Computed values

hydroxylated α-cristobalite SiO2(101) (single silanols, 4.9 OH/nm²), adsorbed product of the step O-H* + ZrCp(NMe2)3 → O-Zr(C5H5)(NMe2)2* + HNMe2, at a coverage of 0.61/nm²
functional: r²SCAN on r²SCAN+rVV10 geometries
remark: the product may have lower forms
vacuum-level shift upon adsorption (vs. the adsorbate-free surface): -0.66 eV

bare, unpassivated (-111) surface of the monoclinic polymorph of HfO2, intact adsorbed ZnEt2, at a coverage of 0.76/nm²
functional: r²SCAN on r²SCAN+rVV10 geometries
vacuum-level shift upon adsorption (vs. the adsorbate-free surface): -0.28 eV

surface-hydroxylated (0001) α-Al2O3 (areal density of bridging OH = 15.3 nm⁻²), intact adsorbed TaCl5, at a coverage of 0.73/nm²
functional: r²SCAN on r²SCAN+rVV10 geometries
remark: a bond of the surface opens
vacuum-level shift upon adsorption (vs. the adsorbate-free surface): 1.56 eV

OH- and NH-covered beta-phase Si3N4(0001) (6.0 and 6.0 per nm², respectively), reacted Hf(NMe2)4 (turned into C8H25HfN4 (with H from the slab, on O)), at a coverage of 0.67/nm²
functional: r²SCAN on r²SCAN+rVV10 geometries
remark: the surface is metastable, as it has a lower form; other products may be lower
vacuum-level shift upon adsorption (vs. the adsorbate-free surface): -0.64 eV

Si(100)-2×1 surface saturated with H–Si–Si–OH dimers, all oriented the same way within a row, intact adsorbed HCOOH, at a coverage of 0.85/nm²
functional: r²SCAN on r²SCAN+rVV10 geometries
remark: at best metastable, as a reacted form is lower
vacuum-level shift upon adsorption (vs. the adsorbate-free surface): 0.05 eV

pristine GaAs(110), reacted ZnEt2 (split into C2H5Zn (on As) and C2H5 (on Ga)), at a coverage of 0.74/nm²
functional: r²SCAN on r²SCAN+rVV10 geometries
remark: other products may be lower
vacuum-level shift upon adsorption (vs. the adsorbate-free surface): -0.32 eV

hydroxylated bixbyite In2O3(111) surface with 3.4 bridging OH groups per nm², adsorbed product of the step O-H* + MoO2Cl2 → O-MoO2Cl* + HCl, at a coverage of 0.56/nm²
functional: r²SCAN on r²SCAN+rVV10 geometries
remark: the product may have lower forms
vacuum-level shift upon adsorption (vs. the adsorbate-free surface): 0.28 eV

bare amorphous InGaZnO4, intact adsorbed SiH3(NMe2), coverage 0.86 per nm²
functional: r²SCAN on r²SCAN+rVV10 geometries
remark: one small patch, and a learned potential made the glass; at best metastable, as a reacted form is lower
vacuum-level shift upon adsorption (vs. the adsorbate-free surface): -0.60 eV